Computed values

Q: What does PBE0-D3(BJ) give for the gas-phase reaction FeCpCl(CO)2 → FeCp(CO)2 + Cl?
A: The d_reactant(Fe-Cl), leaving ligand is 2.261 Å, the cumulative Wiberg-Mayer bond order of the leaving ligand to the remaining fragment is 0.51, the relaxed stretching force constant of the bond being broken is 172 N/m, the total Bader charge of the departing ligand in the reactant complex is -0.58 e and the bond snapping energy (electronic, unrelaxed fragments) is 301 kJ/mol.